Computed values

- amorphous InGaZnO4 (cooled at 3 K/ps), O atom (bonded to 2 In and 1 Ga; 2.89 Å from the defect) at an O vacancy (charge +2; the missing O was bonded to 2 In, 1 Ga and 1 Zn; nearest metals In at 2.4 Å, In at 2.5 Å, Zn at 2.5 Å, Ga at 2.9 Å and Ga at 3.4 Å): r2SCAN (remark: not checked against measurements; a learned potential made the glass; without the cell's charged background, about 0.2 eV higher per unit of positive charge; with the core hole its sign may differ) initial-state contribution to the O 1s binding energy shift from the average over O atoms in the defect-free film -0.11 eV, initial-state chemical shift of the O 1s XPS binding energy from the same atom's defect-free value 0.32 eV